{"formula": "rutile stannic oxide", "sg": "P4₂/mnm", "case": "N(O)–Sb(Sn) pair, charge 0, Cs symmetry", "xc": "r2SCAN meta-GGA", "N–Sb bond length at the defect [angstrom]": 1.967, "total spin magnetic moment [μ_B]": 0}